Simulation summary

Within r2SCAN on HSE06 geometries, Y on Zr's site next to a vacancy of O in monoclinic ZrO2 [P21/c] (charge 0, spin 1/2, on the O site with 3 Zr at a mean 2.09 Å, about C1 symmetry, nucleus: O with 2 Zr at 2.03 to 2.07 Å and 1 Y at 2.24 Å, 3.67 Å from the atom with the most spin) (remark: in a test radical the isotropic part was over 25% off the all-electron value) is found to have a ¹⁷O isotropic hyperfine coupling constant of -7.53 MHz and a ¹⁷O anisotropic hfi parameter (A∥ − a)/2 of -2.06 MHz.
a near-interface O vacancy with 2 N substituted for 2 O beside it, for amorphous La₂O₃ on amorphous SiO₂ (1.8 Å into the amorphous La2O3 from interface 1) was studied in r²SCAN (remark: one site in one model; involves a charge at which two N have bonded as N2 or its anion; the defect moves or rebonds away from this site; includes a wider rearrangement of the stack; an unsure charge correction; the same calculation in HSE06 missed its lab check), where its E_t − E_v (+6/+5), a-La₂O₃ equals 1.49 eV, its E_t − E_v (+5/+4), a-La₂O₃ equals 1.82 eV, its E_t − E_v (+4/+2), a-La₂O₃ equals 1.90 eV and its E_t − E_v (+2/0), a-La₂O₃ equals 2.70 eV.
An O atom (in C5HF6O2; bonded to C, and to Ga of the surface; O-C 1.38 Å, O-surface Ga 1.89 Å) of reacted hexafluoroacetylacetone (enol) (split into C5HF6O2 (on Ga and N) and H (on N)) on bare GaN(10-10) (coverage 1.01 per nm²) was studied in r2SCAN ΔSCF on r2SCAN+rVV10 geometries (remark: not checked against measurements; other products may be lower), where its core-level O 1s binding-energy shift relative to O bonded to C in gaseous Hhfac equals -3.13 eV, its initial-state part of the O 1s shift (relative to O bonded to C in gaseous Hhfac) equals -1.65 eV and its screening (final-state) part of the O 1s binding-energy shift vs. O bonded to C in gas-phase hexafluoroacetylacetone equals -1.48 eV.
Within r2SCAN+rVV10, Sr/Mo co-substituted Pca2₁ ZrO₂ (Sr on 3.12% of cation sites, Mo on 3.12% of cation sites) (stress-free, one quasi-random Zr30SrMoO64 cell, uniform polarization reversal with the polar and spacer layers swapping roles) is found to have a mean displacement of the anion sublattice relative to the cation sublattice of 0.563 Å and an average dynamical charge per anion along the switching path of -1.97 e.
the reaction Rh(acac)(cod)* → Rh(CH3C(O)CHC(CH2)O)(cod)* + H* on Rh(211) precovered with 7.9 NH per nm² (1.78 nm² cell, acac: acetylacetonate, cod: 1,5-cyclooctadiene) was studied in optB88-vdW//rev-vdW-DF2 (remark: the same calculation in rev-vdW-DF2 missed its lab check on clean surfaces' barriers; the clean surface was searched harder than the layer; it binds differently on the clean surface), where its difference in gas-referenced transition-state energy between the covered and clean surfaces (covered − clean) equals 2.52 eV.
A C atom (bonded to 3 H and In; one of 2 alike) of intact adsorbed (3-dimethylaminopropyl)dimethylindium on clean (111) surface of copper (coverage 1.14 per nm²) was studied in r2SCAN ΔSCF on r2SCAN+rVV10 geometries (remark: its lab check passed, but had no case like this; partly dissociated, with a bond stretched by over 18%; at best metastable, as a reacted form is lower), where its C 1s core-level binding energy (CLBE, Fermi-level reference, aligned to one measured peak) equals 282.73 eV.
Within PBE0-D3(BJ) on r2SCAN+rVV10 geometries, the reaction P-O + CH3OH → P-OCH3 + H-O of one molecule with one P-O bond in glassy phosphosilicate network of composition Si₃₂P₄O₇₄ with 0.125 P atoms per Si (at one 1.59 Å bond picked for a low product, with the attacked P bonded to 4 O, and the leaving O to 2 P at an angle of 132° to the bond) (remark: the glass is a bond-switching model) is found to have a calculated supercell bandgap at the Γ point prior to insertion of the molecule of 7.79 eV, a calculated band gap E_g of the simulation cell (Γ point, pre-reactive complex) of 6.95 eV and a calculated Γ-point electronic gap of the cell in the reaction's final state of 7.51 eV.
Si on S's site in stibnite Sb2S3 [Pnma] (on the 4c site with 3 Sb neighbours at a mean 2.75 Å) was studied in DD-RSH-CAM, where its (4+/0) defect level above the top of the valence band equals 1.22 eV, its (4+/0) defect level below the bottom of the conduction band equals 0.59 eV, its (0/2-) defect level above the top of the valence band equals 1.29 eV and its (0/2-) defect level below the bottom of the conduction band equals 0.52 eV.
the elementary step CH₃OH* → CH₃O* + H* on the Ru(0001) surface precovered by 1.9 chd nm⁻² (1.59 nm² cell, chd: 1,3-cyclohexadiene) was studied in optB88-vdW//rev-vdW-DF2 (remark: the same calculation in rev-vdW-DF2 missed its lab check on clean surfaces' barriers; the clean surface's cell may differ in width), where its difference in gas-referenced transition-state energy between the covered and clean surfaces (covered − clean) equals -0.07 eV.
Within HSE06-D3(BJ)//r2SCAN+rVV10 with a ωB97M-V cluster correction, the etch step (*Ge)2(*GeCl)GeCl + HF(g) → (*Ge)2GeClF + *GeHCl (HF breaking the Ge-Ge dimer bond) on Cl-terminated Ge(100)-(2×1) (one Cl per dimer atom) (1.28 nm² cell) (remark: r2SCAN+rVV10 missed its lab check on barriers) is found to have a barrier height ΔE‡ above the adsorbed pre-reaction complex of 1.65 eV and an overall barrier height (largest energy of any state relative to any preceding state) of 1.65 eV.
The band of the O-H stretch of hydrogen-bonded OH bonded to Si (3 modes per cell) at the reacting site after the step O-H* + HfCl4 → O-HfCl3* + HCl on α-quartz SiO₂(0001) with 9.7 geminal silanols per nm² (1.4 nm² cell) was studied in r2SCAN+rVV10 (remark: such values missed their lab check in r2SCAN+rVV10; the product may have lower forms), where its intensity-weighted band center in the harmonic approximation equals 3348 1/cm and its harmonic frequency with H replaced by D equals 2445 1/cm.
Within HSE06 ΔSCF on r2SCAN+rVV10 geometries, a Cl atom (bonded to Cl, and to Hf of the surface; accepting an H bond from O) of intact adsorbed Cl2 on hydroxylated monoclinic HfO2(001), with 7.6 bridging OH per nm² (coverage 0.95 per nm²) (remark: its lab check passed, but had no case like this; less sure, as electrons probably drifted into a level that the hole pulls down) is found to have a BE(Cl 2p3/2) relative to E_vac of the surface prior to adsorption (single-line experimental calibration) of 206.15 eV.